1. wurtzite AlN in P63mc, Ge on Al's site next to Si on Al's site, charge -1, spin 1/2, about Cs symmetry, nucleus: Al with 4 N at 1.83 to 1.95 Å, 3.24 Å from the atom with the most spin, mean of 2 alike: r2SCAN on HSE06 geometries (remark: this charge is never the stable one) ²⁷Al quadrupolar coupling constant 3.46 MHz, Voronoi spin population of the atom 0.005 electrons